First-principles data

At the DFT-r2SCAN level, the Eu-Rh-Pd compound Eu2RhPd in Amm2 shows a total magnetic moment per atom of 0.00 μB/atom.

According to DFT-PBE, chromium vanadate (CrVO4) in Cmmm has a total magnetic moment per atom of 0.50 μB/atom.

At the PBE0 level, lead hexafluorozirconate (PbZrF6) in Cmme shows a total magnetic moment per atom of 0.00 μB/atom.

At the DFT-PBE level, chromium germanium carbide MAX phase in P63/mmc shows a total magnetic moment per atom of 0.00 μB/atom.

At the r²SCAN+D4 level, (C2Cl6)(Cl2)2(NH3)2 in P-3m1 shows a total magnetic moment per atom of 0.00 μB/atom.

According to r²SCAN+U, Ca2MgMo3O8 (calcium magnesium molybdenum oxide) in C2/m (remark: the magnetic order is undecided) has a total magnetic moment per atom of 0.00 μB/atom.

At the DFT-PBE level, YRhP (yttrium rhodium phosphide) in P63/mmc shows a total magnetic moment per atom of 0.00 μB/atom.

According to DFT-PBE, Co2Sb3As3 in R-3 has a total magnetic moment per atom of 0.00 μB/atom.

At the DFT-r2SCAN level, CsKHfO3 in Cmcm shows a total magnetic moment per atom of 0.00 μB/atom.

At the DFT-r2SCAN level, MgRuSi (magnesium ruthenium silicide) in P4/nmm shows a total magnetic moment per atom of 0.00 μB/atom.

According to DFT-r2SCAN, cubic perovskite lanthanum manganite has a total magnetic moment per atom of 0.80 μB/atom.

At the DFT-PBE level, La2MgHfO6 (lanthanum magnesium hafnium oxide) in I4/m shows a total magnetic moment per atom of 0.00 μB/atom.

At the DFT-r2SCAN level, YCuSn in P63/mmc shows a total magnetic moment per atom of 0.00 μB/atom.

According to DFT-PBE, MoFe2B4 (molybdenum iron boride) in Immm has a total magnetic moment per atom of 0.00 μB/atom.

According to r²SCAN+rVV10, K2CuHgI5 (potassium copper mercury iodide) in Cc has a total magnetic moment per atom of 0.00 μB/atom.

According to DFT-r2SCAN, ScMgAlH8 (scandium magnesium aluminum hydride) in P2 has a total magnetic moment per atom of 0.00 μB/atom.